Compound & System & Functional & Shortest bond from adsorbate C to surface Ru [Å] & C-C bond length within the adsorbate [Å] & C-H bond length within the adsorbate [Å] \\
\hline
CHC on CN/Ru(0001) at a precoverage of 3.9 CN/nm² & surface cell area 1.02 nm² & rev-vdW-DF2 & 1.98 & 1.40 & 1.09 \\